DFT results

Task: estimate the r²SCAN result for cubic cesium rubidium protactinium selenide (CsRbPa2Se6) [Fm-3m, cubic].
Answer: density 5.73 g/cm³, energy above competing phases 0 meV/atom and cohesive energy 4.57 eV/atom